Simulation summary

compound & space group & case & method & remark & surface formation energy [J m⁻²] \\
\hline
monoclinic VO(AsO$_{4}$) & Cc & (110) surface plane & DFT (r2SCAN) & may be polar & 0.44 \\
trigonal HgI$_{2}$(10$\bar{1}$2) surface & P$\bar{3}$m1 & - & r²SCAN+rVV10 & - & 0.20 \\
tetragonal NiPd$_{5}$P(113) surface & P4/mmm & - & DFT (r2SCAN) & - & 1.49 \\
orthorhombic Mn$_{2}$Fe$_{3}$Ge$_{3}$(010) surface & Cmcm & - & DFT (r2SCAN) & - & 1.30 \\
orthorhombic MnFe$_{2}$Pd(010) surface & Immm & - & DFT (r2SCAN) & - & 1.91 \\
tetragonal MgSiSb$_{2}$(101) surface & I$\bar{4}$2d & - & DFT (r2SCAN) & - & 0.62 \\
FePt2Cu & P4/mmm & (001) surface & DFT (r2SCAN) & - & 1.83 \\
tetragonal Nb$_{4}$V$_{12}$BeSiB$_{8}$(103) surface & P4/mcc & - & DFT (r2SCAN) & - & 3.13 \\
tetragonal PbZr$_{2}$O$_{2}$(103) surface & I4/mmm & - & DFT (PBEsol) & - & 1.00 \\
tetragonal AgCuZnGeTe$_{4}$(110) surface & I$\bar{4}$ & - & r²SCAN+rVV10 & - & 0.49 \\
monoclinic V$_{2}$Mo$_{2}$C$_{3}$(201) surface & C2/m & - & DFT (r2SCAN) & - & 2.31 \\
tetragonal KTaMoO$_{6}$(001) surface & P4bm & - & r²SCAN+rVV10 & may be polar & 0.89 \\
orthorhombic Ti$_{2}$MnNiSi$_{2}$(112) surface & Pmn2$_{1}$ & - & r²SCAN+rVV10 & - & 2.41 \\
Hf2Mn3Al & R-3m & (01-12) surface & DFT (r2SCAN) & - & 2.15 \\
Tl₂Sb₂TeSeS₂ & P-1 & (100) surface & r²SCAN+rVV10 & - & 0.18 \\
FeRh3Bi12 & R-3 & (4-3-11) surface, no spin & DFT-LDA & - & 0.86 \\
MnSc2S4 & Imma & (001) surface & DFT (r2SCAN) & - & 0.72 \\
cubic Fe$_{2}$TiGa(110) surface & Fm$\bar{3}$m & - & DFT (r2SCAN) & - & 1.79 \\
Mo3C2 & Fddd & (100) surface & DFT (r2SCAN) & - & 1.70 \\
tetragonal NiRhAl$_{2}$(110) surface & P4/mmm & treated as non-magnetic & DFT (r2SCAN) & - & 1.80 \\
orthorhombic YCoC$_{2}$(102) surface & Amm2 & treated as non-magnetic & DFT (r2SCAN) & - & 1.75 \\
orthorhombic LaYO$_{3}$(110) surface & Pnma & - & DFT (r2SCAN) & - & 1.32 \\
rhombohedral Y$_{2}$Fe$_{14}$Co$_{3}$(10$\bar{1}$1) surface & R$\bar{3}$m & - & DFT (r2SCAN) & - & 2.03 \\
orthorhombic CNCl(100) surface & Pmmn & - & r²SCAN+rVV10 & - & 0.12 \\